compound & symmetry & case & method & magnetic moment [μB per atom] \\
\hline
CrLiRb2I6 & P-3m1 & -2.25% biaxial strain in the (0001) plane & HSE06 & 0.30 \\
CoFeLa2O6 & R-3 & -2.25% uniaxial strain along [0001] & LDA+U & 0.50 \\
cubic SrVO3 & Pm-3m & +6.75% shear strain between [110] and [001] & HSE06 & 0.20 \\
Ni5Rh3 & Cmmm & - & r2SCAN & 0.87 \\
VZrSi & P-62m & on the lattice of ZrTiSi & PBEsol & 0.19 \\
Co2TiZr & Fm-3m & -0.8% biaxial strain in the (111) plane & WC & 0.39 \\
NiCrSi & Pnma & spins up-up-down-down & LDA & 0.00 \\
C20H12N4NiS8 & P-1 & at 4 GPa & LDA & 0.00 \\